Calculated properties

PBEsol run on kesterite-type Cu2ZnSnS4, ε_[001] = -1.5%, uniaxial finished: average transverse strain = 0.595 %